Calculations on Ni substituting for Zn in zinc monoxide (ZnO) (+1 charge state with 3 unpaired e⁻) with r2SCAN yield a Ni off-centering distance d_off of 0.00 Å. Calculations on Ni on In's site in bixbyite In2O3 (Ia-3) (S6-symmetric In site, charge +1) with r2SCAN yield a Ni off-centering distance d_off of 0.00 Å.